Computed values

HSE06 on r²SCAN geometries predicts that a Zn atom (bonded to 5 O; to 4 O without the defect; 2.84 Å from the defect) at interstitial H (charge -1; as a hydroxyl; nearest metals Ga at 2.5 Å, Zn at 2.6 Å, Zn at 2.8 Å, Zn at 2.8 Å and Ga at 3.1 Å) in amorphous gallium zinc oxide with an atomic Ga:Zn ratio of 1:1 (remark: such values missed their lab check; a learned potential made the glass; metals trap two of the electrons; includes a lasting rearrangement of the glass; the sign means little, as η is near 1) has a ⁶⁷Zn C_Q of 22.7 MHz.

HSE06 on r²SCAN geometries predicts that a Zn atom (bonded to 4 O at 1.89 to 2.02 Å) in amorphous indium zinc oxide with an atomic In:Zn ratio of 2:1 (defect-free, quenched sample 3) (remark: such values missed their lab check; a learned potential made the glass) has a ⁶⁷Zn C_Q of 27.2 MHz.

HSE06 on r²SCAN geometries gives a Zn atom (bonded to 4 O; 2.92 Å from the defect) at interstitial H (charge -1; as a hydroxyl; nearest metals Zn at 2.5 Å, Zn at 2.6 Å, Zn at 2.7 Å, Zn at 2.7 Å and In at 2.9 Å) in amorphous In-Zn oxide (In:Zn = 1:3) (remark: such values missed their lab check; a learned potential made the glass; it may ionize in a larger cell; metals trap two of the electrons, and in HSE06 such forms are almost never as stable as charge +1; includes a lasting rearrangement of the glass; the sign means little, as η is near 1) a ⁶⁷Zn C_Q of 22.7 MHz.

LAK on r²SCAN geometries gives a Zn atom (bonded to 5 O; 3.53 Å from the defect) at an O vacancy holding one H (charge +1; as H on metal; the missing O was bonded to 2 In and 2 Zn; nearest metals Zn at 1.9 Å, In at 2.0 Å, Zn at 2.3 Å, In at 2.4 Å and Ga at 3.4 Å) in amorphous InGaZnO4 cooled from the melt at 3 K/ps (remark: such values missed their lab check; a learned potential made the glass) a ⁶⁷Zn C_Q of 18.1 MHz.

r²SCAN predicts that a Zn atom (bonded to 4 O; 2.89 Å from the defect) at two interstitial H from a split H2 (charge 0; as one H on metal and a hydroxyl; the metals nearest to either H are Zn at 1.7 Å, Zn at 1.7 Å, Zn at 2.3 Å, Zn at 2.4 Å and Zn at 2.6 Å) in amorphous indium zinc oxide with an atomic In:Zn ratio of 1:5 (remark: such values missed their lab check; a learned potential made the glass) has a ⁶⁷Zn C_Q of 16.5 MHz and a quadrupolar asymmetry parameter η_Q of 0.74.

LAK on r²SCAN geometries predicts that a Zn atom (bonded to 4 O; 3.08 Å from the defect) at an O vacancy holding one H (charge +1; as H on metal; the missing O was bonded to 4 Zn; nearest metals Zn at 1.9 Å, Zn at 2.0 Å, Zn at 2.0 Å, Zn at 2.4 Å and Zn at 3.1 Å) in amorphous gallium zinc oxide with an atomic Ga:Zn ratio of 1:5 (remark: such values missed their lab check; a learned potential made the glass) has a ⁶⁷Zn C_Q of -18.0 MHz.

LAK on r²SCAN geometries predicts that a Zn atom (bonded to 4 O; 2.24 Å from the defect) at an O vacancy (charge +2; the missing O was bonded to 1 In and 3 Zn; nearest metals Zn at 2.2 Å, In at 2.3 Å, Zn at 2.3 Å, Zn at 2.9 Å and Zn at 3.7 Å) in amorphous In-Ga-Zn oxide (In:Ga:Zn = 5:1:6) (remark: such values missed their lab check; a learned potential made the glass; includes a lasting rearrangement of the glass) has a ⁶⁷Zn C_Q of -8.0 MHz.

HSE06 on r²SCAN geometries predicts that a Zn atom (bonded to 4 O; 2.02 Å from the defect) at an O vacancy (charge +2; the missing O was bonded to 1 Ga and 2 Zn; nearest metals Zn at 2.0 Å, Ga at 2.4 Å, Zn at 2.7 Å, Zn at 2.8 Å and Ga at 3.3 Å) in amorphous In-Ga-Zn-O (In:Ga:Zn = 2:1:3) (remark: such values missed their lab check; a learned potential made the glass; includes a lasting rearrangement of the glass) has a ⁶⁷Zn C_Q of 26.8 MHz.

HSE06 on r²SCAN geometries predicts that a Zn atom (bonded to 3 O and 1 H; to 4 O without the defect; 2.12 Å from the defect) at an O vacancy holding one H (charge +1; as H on metal; the missing O was bonded to 1 Ga and 3 Zn; nearest metals Ga at 1.7 Å, Zn at 2.2 Å, Zn at 2.3 Å, Zn at 2.6 Å and Zn at 3.4 Å) in amorphous gallium zinc oxide with an atomic Ga:Zn ratio of 1:2 (remark: such values missed their lab check; a learned potential made the glass) has a ⁶⁷Zn C_Q of 43.1 MHz.

HSE06 on r²SCAN geometries gives a Zn atom (bonded to 5 O; to 4 O without the defect; 3.86 Å from the defect) at an O vacancy (charge +2; the missing O was bonded to 4 In; nearest metals In at 2.3 Å, In at 2.5 Å, In at 2.7 Å, In at 2.8 Å and Zn at 3.1 Å) in amorphous indium zinc oxide with an atomic In:Zn ratio of 1:1 (remark: such values missed their lab check; a learned potential made the glass; includes a lasting rearrangement of the glass) a ⁶⁷Zn C_Q of -21.8 MHz.

r²SCAN gives a Zn atom (bonded to 4 O; 3.63 Å from the defect) at an O vacancy holding one H (charge -1; as H on metal; the missing O was bonded to 2 In, 1 Ga and 1 Zn; nearest metals Zn at 2.0 Å, Ga at 2.1 Å, In at 2.3 Å, In at 2.5 Å and In at 3.2 Å) in amorphous In-Ga-Zn-O (In:Ga:Zn = 3:1:1) (remark: such values missed their lab check; a learned potential made the glass; it may ionize in a larger cell; metals trap two of the electrons, and in HSE06 such forms are almost never as stable as charge +1) a ⁶⁷Zn C_Q of -29.2 MHz and a quadrupolar asymmetry parameter η_Q of 0.50.

LAK on r²SCAN geometries gives a Zn atom (bonded to 4 O; 3.44 Å from the defect) at an O vacancy with one H 3.8 Å away (charge -1; as H on metal; the missing O was bonded to 1 In, 1 Ga and 2 Zn; the metals nearest to the vacant site are Zn at 1.6 Å, In at 1.6 Å, Zn at 2.1 Å, Zn at 2.4 Å and Ga at 2.9 Å) in amorphous In-Ga-Zn-O (In:Ga:Zn = 1:1:4) (remark: such values missed their lab check; a learned potential made the glass; it may ionize in a larger cell; metals trap two of the electrons, and in HSE06 such forms are almost never as stable as charge +1; the sign means little, as η is near 1) a ⁶⁷Zn C_Q of -23.8 MHz.

HSE06 on r²SCAN geometries gives a Zn atom (bonded to 4 O; 2.53 Å from the defect) at interstitial H (charge +1; as a hydroxyl; nearest metals Zn at 2.2 Å, Zn at 2.5 Å, In at 2.6 Å, In at 2.6 Å and In at 2.8 Å) in amorphous In-Zn oxide (In:Zn = 1:2) (remark: such values missed their lab check; a learned potential made the glass) a ⁶⁷Zn C_Q of -21.2 MHz.

HSE06 on r²SCAN geometries predicts that a Zn atom (bonded to 4 O; 3.27 Å from the defect) at interstitial H (charge -1; as a hydroxyl; nearest metals Zn at 2.6 Å, In at 2.6 Å, In at 2.9 Å, In at 2.9 Å and In at 3.0 Å) in amorphous In-Ga-Zn-O (In:Ga:Zn = 2:1:2) (remark: such values missed their lab check; a learned potential made the glass; it may ionize in a larger cell; metals trap two of the electrons, and in HSE06 such forms are almost never as stable as charge +1) has a ⁶⁷Zn C_Q of -22.8 MHz.

r²SCAN predicts that a Zn atom (bonded to 4 O; 3.56 Å from the defect) at interstitial H (charge +1; as a hydroxyl; nearest metals Ga at 2.4 Å, In at 2.5 Å, Ga at 2.5 Å, Ga at 2.8 Å and Ga at 3.0 Å) in amorphous In-Ga-Zn-O (In:Ga:Zn = 2:3:1) (remark: such values missed their lab check; a learned potential made the glass; includes a lasting rearrangement of the glass) has a ⁶⁷Zn C_Q of 11.4 MHz and a quadrupolar asymmetry parameter η_Q of 0.31.

HSE06 on r²SCAN geometries gives a Zn atom (bonded to 4 O; 3.30 Å from the defect) at interstitial H (charge -1; as a hydroxyl; nearest metals Zn at 2.4 Å, Zn at 2.5 Å, Zn at 2.6 Å, Zn at 2.7 Å and In at 2.8 Å) in amorphous In-Ga-Zn oxide (In:Ga:Zn = 1:1:2) (remark: such values missed their lab check; a learned potential made the glass; it may ionize in a larger cell; metals trap two of the electrons, and in HSE06 such forms are almost never as stable as charge +1) a ⁶⁷Zn C_Q of -20.3 MHz.

LAK on r²SCAN geometries predicts that a Zn atom (neighbours O at 1.93, 2.00 and 2.05 Å; H at 1.66 Å; nearest metal Zn at 2.92 Å; 1.66 Å from the defect) at an O vacancy holding two H (charge 0; as two H on metals; the missing O was bonded to 4 Zn; nearest metals Zn at 1.8 Å, Zn at 2.1 Å, Zn at 2.4 Å, Zn at 2.8 Å and Ga at 3.4 Å) in amorphous In-Ga-Zn oxide (In:Ga:Zn = 1:3:6) (remark: such values missed their lab check; a learned potential made the glass) has a ⁶⁷Zn C_Q of -13.6 MHz and a quadrupolar asymmetry parameter η_Q of 0.42.